Computed values

With r2SCAN, we obtain for CuV₃Ta₂ (P6₃/mmc) a B_0 of 206 GPa.
Calculations on Pt₃Pd₇ (C2/m) with r2SCAN yield a B_0 of 206 GPa.
Calculations on KVO(PO4) (P212121) with r2SCAN+U yield a B_0 of 40 GPa.
Calculations on ZrHfN (P3m1) with r2SCAN yield a B_0 of 163 GPa.
Calculations on Pd₅As (C2/m) with r2SCAN yield a B_0 of 166 GPa.
Calculations on Zn₂₀Ni₂Zr (Fd3̄m) with r2SCAN yield a B_0 of 113 GPa.
Calculations on CrAgO₂F₂ (P2₁/m) with r2SCAN+U yield a B_0 of 75 GPa.
Calculations on C₃H₉Br₃P₂ (P2₁/c) with r2SCAN+rVV10 yield a B_0 of 12 GPa.